Simulation summary

Ni$_2$Al$_3$ (space group P$\bar{3}$m1), Al randomly substituted for Ni, 6.0 per 100 lattice sites, or 15% of the Ni sites by DFT-PBEsol → typical Ni–Ni nearest-neighbor distance 2.73 Å, typical interatomic distance from nickel to the closest aluminum atom 2.38 Å, typical Al–Al nearest-neighbor distance 2.65 Å